Computed values

formula; system; functional; remark; O 1s binding energy shift in the initial-state approximation, relative to the O mean in the pristine film [eV]; initial-state oxygen 1s core-electron binding energy minus that of the same atom without the defect [eV]
Ga-Zn-O in the amorphous phase (Ga:Zn at. ratio 5:1); "O atom (bonded to 3 Ga; 3.96 Å from the defect) at an O vacancy (charge 0; the missing O was bonded to 2 Ga and 2 Zn; nearest metals Zn at 1.6 Å, Ga at 1.6 Å, Zn at 2.2 Å, Ga at 2.3 Å and Ga at 3.2 Å)"; r2SCAN; "not checked against measurements; a learned potential made the glass; with the core hole its sign may differ"; -0.25; -0.02
amorphous InGaZnO_x (In/Ga/Zn molar ratio 10/1/1); "O atom (bonded to 3 In and 1 Zn; 2.84 Å from the defect) at an O vacancy (charge +2; the missing O was bonded to 3 In and 1 Zn; nearest metals Zn at 2.1 Å, In at 2.2 Å, In at 2.3 Å, In at 2.3 Å and Ga at 3.4 Å)"; r2SCAN; "not checked against measurements; a learned potential made the glass; without the cell's charged background, about 0.2 eV higher per unit of positive charge; with the core hole its sign may differ"; 0.19; 0.33
amorphous InGaZnO_x (In/Ga/Zn molar ratio 3/1/2); "O atom (bonded to 2 In, 1 Ga and 1 Zn; 2.67 Å from the defect) at an O vacancy holding two H (charge +2; as one H on metal and a hydroxyl; the missing O was bonded to 4 In; nearest metals In at 2.0 Å, In at 2.2 Å, In at 2.3 Å, In at 2.5 Å and Ga at 3.5 Å)"; r2SCAN; "not checked against measurements; a learned potential made the glass; includes a lasting rearrangement of the glass; without the cell's charged background, about 0.2 eV higher per unit of positive charge; with the core hole its sign may differ"; 0.08; 0.01
amorphous In-Ga-Zn oxide (In:Ga:Zn = 4:2:3); "O atom (bonded to 4 In; 3.95 Å from the defect) at an O vacancy holding one H (charge -1; as H on metal; the missing O was bonded to 1 In, 1 Ga and 2 Zn; nearest metals Ga at 1.7 Å, Zn at 2.1 Å, In at 2.5 Å, Zn at 2.9 Å and Zn at 3.5 Å)"; r2SCAN; "not checked against measurements; a learned potential made the glass; it may ionize in a larger cell; metals trap two of the electrons, and in HSE06 such forms are almost never as stable as charge +1; without the cell's charged background, about 0.2 eV higher per unit of positive charge; with the core hole its sign may differ"; -0.44; 0.02
amorphous InGaZnO4 of low density (5.24 g/cm³); "O atom (bonded to 2 In and 2 Zn; 3.57 Å from the defect) at an O vacancy (charge 0; the missing O was bonded to 1 In, 1 Ga and 1 Zn; nearest metals Zn at 1.7 Å, In at 1.7 Å, Ga at 2.8 Å, In at 3.1 Å and Ga at 3.3 Å)"; r2SCAN; "not checked against measurements; a learned potential made the glass; with the core hole its sign may differ"; 0.19; -0.30
In-Ga-O in the amorphous phase (In:Ga at. ratio 1:2); "O atom (bonded to 1 In and 2 Ga; 2.71 Å from the defect) at an O vacancy holding one H (charge -1; as H on metal; the missing O was bonded to 4 Ga; nearest metals Ga at 1.7 Å, Ga at 2.0 Å, Ga at 2.2 Å, Ga at 2.2 Å and Ga at 3.3 Å)"; r2SCAN; "not checked against measurements; a learned potential made the glass; it may ionize in a larger cell; metals trap two of the electrons, and in HSE06 such forms are almost never as stable as charge +1; without the cell's charged background, about 0.2 eV higher per unit of positive charge; with the core hole its sign may differ"; 0.33; -0.06
amorphous In-Ga-Zn oxide (In:Ga:Zn = 1:4:1); "O atom (bonded to 1 In and 2 Ga; 2.47 Å from the defect) at an O vacancy holding two H (charge 0; as two H on metals; the missing O was bonded to 3 Ga; nearest metals Ga at 1.8 Å, Ga at 2.0 Å, Ga at 2.4 Å, Ga at 2.8 Å and Zn at 3.2 Å)"; r2SCAN; "not checked against measurements; a learned potential made the glass; with the core hole its sign may differ"; -0.15; 0.04
amorphous InGaZnO_x (In/Ga/Zn molar ratio 1/3/2); "O atom (bonded to 3 Ga; 3.59 Å from the defect) at an O vacancy holding two H (charge 0; as two H on metals; the missing O was bonded to 1 In, 1 Ga and 2 Zn; nearest metals Zn at 1.7 Å, Ga at 1.9 Å, Zn at 2.3 Å, In at 2.4 Å and Zn at 3.5 Å)"; r2SCAN; "not checked against measurements; a learned potential made the glass; with the core hole its sign may differ"; 0.78; 0.03
amorphous In-Ga-Zn oxide (In:Ga:Zn = 2:1:1); "O atom (bonded to 2 In and 1 Ga; 2.68 Å from the defect) at interstitial H (charge -1; as a hydroxyl; nearest metals Ga at 2.5 Å, Ga at 2.6 Å, In at 2.8 Å, Ga at 3.1 Å and Ga at 3.1 Å)"; r2SCAN; "not checked against measurements; a learned potential made the glass; it may ionize in a larger cell; metals trap two of the electrons, and in HSE06 such forms are almost never as stable as charge +1; includes a lasting rearrangement of the glass; without the cell's charged background, about 0.2 eV higher per unit of positive charge; with the core hole its sign may differ"; 0.06; -0.31
amorphous InGaZnO_x (In/Ga/Zn molar ratio 2/2/1); "O atom (bonded to 1 In, 1 Ga and 2 Zn; 3.70 Å from the defect) at interstitial H (charge -1; as a hydroxyl; nearest metals Zn at 2.4 Å, In at 2.7 Å, In at 2.8 Å, Ga at 2.9 Å and In at 3.1 Å)"; r2SCAN; "not checked against measurements; a learned potential made the glass; metals trap two of the electrons, and in HSE06 such forms are almost never as stable as charge +1; without the cell's charged background, about 0.2 eV higher per unit of positive charge; with the core hole its sign may differ"; 0.15; -0.11
amorphous InGaZnO_x (In/Ga/Zn molar ratio 1/3/6); "O atom (bonded to 3 Zn; to 4 Zn without the defect; 1.90 Å from the defect) at interstitial H (charge +1; as a hydroxyl; nearest metals Zn at 2.4 Å, Zn at 2.5 Å, Zn at 2.6 Å, Zn at 2.8 Å and Zn at 2.9 Å)"; r2SCAN; "not checked against measurements; a learned potential made the glass; includes a lasting rearrangement of the glass; without the cell's charged background, about 0.2 eV higher per unit of positive charge; with the core hole its sign may differ"; -0.30; -0.40
In-Ga-O in the amorphous phase (In:Ga at. ratio 2:1); "O atom (bonded to 1 In and 2 Ga; 2.76 Å from the defect) at an O vacancy holding one H (charge -1; as H on metal; the missing O was bonded to 2 In and 1 Ga; nearest metals In at 1.8 Å, In at 2.2 Å, Ga at 2.9 Å, Ga at 3.2 Å and Ga at 3.2 Å)"; r2SCAN; "not checked against measurements; a learned potential made the glass; it may ionize in a larger cell; metals trap two of the electrons, and in HSE06 such forms are almost never as stable as charge +1; without the cell's charged background, about 0.2 eV higher per unit of positive charge; with the core hole its sign may differ"; 0.13; -0.13
In-Zn-O in the amorphous phase (In:Zn at. ratio 1:3); "O atom (bonded to 4 Zn; 2.98 Å from the defect) at an O vacancy (charge +2; the missing O was bonded to 1 In and 4 Zn; nearest metals Zn at 2.0 Å, Zn at 2.0 Å, In at 2.3 Å, Zn at 2.8 Å and Zn at 2.9 Å)"; r2SCAN; "not checked against measurements; a learned potential made the glass; without the cell's charged background, about 0.2 eV higher per unit of positive charge; with the core hole its sign may differ"; 0.36; -0.04
In-Zn-O in the amorphous phase (In:Zn at. ratio 2:1); "O atom (bonded to 2 In and 1 Zn; 3.58 Å from the defect) at an O vacancy holding one H (charge +1; as H on metal; the missing O was bonded to 3 In; nearest metals In at 1.8 Å, In at 2.1 Å, In at 3.5 Å, In at 3.6 Å and In at 3.6 Å)"; r2SCAN; "not checked against measurements; a learned potential made the glass; includes a lasting rearrangement of the glass; without the cell's charged background, about 0.2 eV higher per unit of positive charge; with the core hole its sign may differ"; -0.28; -0.18
Ga-Zn-O in the amorphous phase (Ga:Zn at. ratio 2:1); "O atom (bonded to 1 Ga and 2 Zn; 3.89 Å from the defect) at interstitial H (charge +1; as a hydroxyl; nearest metals Ga at 2.4 Å, Zn at 2.5 Å, Ga at 2.7 Å, Ga at 2.8 Å and Zn at 2.8 Å)"; r2SCAN; "not checked against measurements; a learned potential made the glass; without the cell's charged background, about 0.2 eV higher per unit of positive charge; with the core hole its sign may differ"; -0.08; 0.09
amorphous InGaZnO_x (In/Ga/Zn molar ratio 3/1/1); "O atom (bonded to 4 In; 3.07 Å from the defect) at interstitial H (charge +1; as a hydroxyl; nearest metals In at 2.5 Å, Zn at 2.6 Å, In at 2.8 Å, In at 2.8 Å and Zn at 2.8 Å)"; r2SCAN; "not checked against measurements; a learned potential made the glass; includes a lasting rearrangement of the glass; without the cell's charged background, about 0.2 eV higher per unit of positive charge; with the core hole its sign may differ"; 0.04; 0.14